Calculated properties

At the DFT-PBEsol level, W diffusion along the coincidence interface of Mo(001) with TiN(001) (matched at 8:9 surface cells, rotated by 45°, TiN strained by -0.7% and -0.7%) (remark: the same calculation in r2SCAN missed its lab check; an idealized interface) shows an energy penalty for substitutional occupancy by W relative to its most stable state there of 0.00 eV, an energy difference between the substitutional W–vacancy pair on Mo sites and the most stable state of W there of 0.47 eV and an energy of the W interstitial/interstitialcy relative to the lowest-energy W configuration there of 1.61 eV. At the RPBE level, W diffusion along the Σ11 (332)[1-10] symmetric tilt grain boundary in bcc Mo (remark: the same calculation in r2SCAN missed its lab check) shows an energy penalty for substitutional occupancy by W relative to its most stable state there of 0.00 eV, an energy difference between the substitutional W–vacancy pair on Mo sites and the most stable state of W there of 1.71 eV and an energy of the W interstitial/interstitialcy relative to the lowest-energy W configuration there of 2.17 eV.